Calculated properties

[DFT-r2SCAN] tetragonal ordered Si1.5Ge0.5C (space group I-4m2): lattice constant a = 3.286 Å, lattice constant c = 14.67 Å, density = 3.793 g/cm³, mean distance to the nearest neighbour = 1.999 Å, shortest distance between two atoms = 1.940 Å